Calculated properties

InAl$_4$P$_2$Sb$_3$ (space group No. 44), +1.5% uniaxial strain along [001], other dimensions held; revPBE0; calculated lowest direct band-gap energy E$_{dir}$ 2.134 eV
GaAgSO (space group No. 1), P1 order with 55% unlike pairs; DFT-r2SCAN (remark: doubtful: a label or description may not fit the structure that was computed); V/N 17.1 Å3/atom
Hg$_4$BeS$_5$ (space group No. 160); PET-OMat-S (machine-learned potential); ΔH$_f$ -0.21 eV/atom
Sn5S2SeTe2 (space group R-3m), +0.8% biaxial strain in the (0001) plane; DFT-HSE06; calculated E$_g$ 0.00 eV
Cu2ZnSiS4 (space group Pmn21), +0.75% uniaxial strain along [001]; DD-r2SCANH; calculated lowest direct band-gap energy E$_{dir}$ 2.780 eV; median photon energy hν for optical transitions 7.303 eV [experimental value: unstrained Cu2ZnSiS4 (wurtz-stannite, Pmn21): smallest direct gap 3.32 eV (300 K)]
InGa6As7 (space group R3m), -1.6% biaxial strain in the (0001) plane; DFT-HSE06; V/N 23.0 Å3/atom
Cu$_6$ZrY$_2$ (space group No. 191); DFT-PBEsol; elastic stiffness constant C$_{33}$ 104.7 GPa; elastic stiffness constant C$_{44}$ 27.52 GPa; Hill-averaged Poisson ratio 0.377; polycrystalline P-wave velocity 4.352 km s⁻¹; aggregate shear-wave velocity V$_S$ 1.935 km s⁻¹; elastic-constant Debye temperature T$_D$ 254.8 K
Sc3RhGaAl2SnGe (space group Imm2); DFT-r2SCAN; density 5.567 g/cm3; average nearest-neighbor distance 2.660 angstrom; unit cell dimension a 8.238 angstrom; cell length b 11.71 angstrom; unit cell dimension c 6.836 angstrom
CBr$_3$F$_3$Si (space group No. 12); vdW-DF-C09; electron effective mass m* 1.54 m_e
Pt$_4$Sr$_2$Si$_3$ (space group No. 119); DFT-PBEsol; density of states within about 0.2 eV of the Fermi energy 0.564 states/eV per atom
NbMoHf (space group No. 129); DFT (LDA) (remark: doubtful: it includes the strain energy of another functional's geometry); ΔH$_f$ -0.04 eV/atom
Co$_3$ScZr$_2$ (space group No. 71); RPA@r2SCAN; ΔH$_f$ -0.22 eV/atom
Co$_5$Al$_4$ (space group No. 139); DFT-r2SCAN (remark: doubtful: the cell is unstable against strain in DFT); Voigt–Reuss–Hill shear modulus 96.18 GPa; Young's modulus (Voigt–Reuss–Hill average) 239.9 GPa; elastic stiffness constant C$_{11}$ 225.8 GPa; elastic stiffness constant C$_{12}$ 136.3 GPa; elastic stiffness constant C$_{13}$ 114.2 GPa; elastic stiffness constant C$_{33}$ 243.1 GPa
K2LiScBr6 (space group P4/mbm); DFT-r2SCAN; density 3.337 g/cm3; average nearest-neighbor distance 2.765 angstrom; unit cell dimension a 7.360 angstrom; unit cell dimension c 11.20 angstrom
ZnLi$_2$SiTe$_4$ (space group No. 82); DFT-PBEsol (remark: without LO-TO splitting); highest Γ-point phonon frequency 352 cm^-1
C8H18N4O6 (space group P21/c), at 0.5 GPa; HSE06+D3(BJ); calculated E$_g$ 5.21 eV
CS2 (space group R-3c); DFT-PBEsol (remark: doubtful: it includes the strain energy of another functional's geometry); ΔH$_f$ 0.37 eV/atom
Ca3Sc3Sn2TaO14 (space group P321); HSE06+BSE; n at 589 nm including e–h interaction 2.030
Ba2ScAuS6 (space group Fm-3m); TPSS; calculated E$_g$ 0.00 eV
Ga$_6$PAs$_5$ (space group No. 8), -3% biaxial strain in the (010) plane, other dimensions held; DFT-r2SCAN; calculated E$_g$ 1.28 eV
Al$_4$Co$_4$NbTaTi$_2$ (space group No. 8), +1.5% biaxial strain in the (001) plane; DFT-r2SCAN; V/N 14.0 Å3/atom
ZrHf$_2$Pb$_2$O$_8$ (space group No. 12), at 15 GPa; HSE06+BSE; R(589 nm) 16.86 %; refractive index at 589 nm 2.393
Zn$_2$CdMgTe$_4$ (space group No. 156); PET-OMat-S (machine-learned potential); V/N 32.5 Å3/atom
Ga2TaNbO8 (space group Cmmm), at 6 GPa; DFT-HSE06; calculated lowest direct band-gap energy E$_{dir}$ 3.301 eV
Al$_8$Cu$_3$Ru (space group No. 21); DFT-PBEsol; V/N 14.8 Å3/atom
Bi2FeAlO6 (space group P4/mmm); DFT-r2SCAN; net spin moment 0.50 μB/atom
NiIrMo (space group No. 11); optB88-vdW (remark: doubtful: it includes the strain energy of another functional's geometry); ΔH$_f$ -0.24 eV/atom
full-Heusler SnPd$_2$Mn; AM05; density of states within about 0.2 eV of the Fermi energy 0.454 states/eV per atom; Fermi velocity averaged over the Fermi surface 6.653 10⁵ m/s; spin polarization around the Fermi energy -16.44 %; largest atomic spin magnetic moment 4.064 μB [experimental value: ordered moment 4.2 μB (for Mn)]
Np$_2$Te$_5$ (space group No. 137), +1.5% uniaxial strain along [110]; optB86b-vdW; density of states within about 0.4 eV of the Fermi energy 1.772 states/eV per atom; spin polarization around the Fermi energy 87.70 %
Cd$_5$MgTe$_6$ (space group No. 21); GLLB-SC; hole conductivity effective mass (directional harmonic mean) 0.253 m_e
SiSn (space group No. 82); DFT-r2SCAN; unit cell dimension a 9.461 angstrom; unit cell dimension c 5.995 angstrom; density 4.543 g/cm3; average nearest-neighbor distance 2.514 angstrom
Hg$_2$Cd$_2$SSe$_3$ (space group No. 160); PBE0; calculated lowest direct band-gap energy E$_{dir}$ 1.086 eV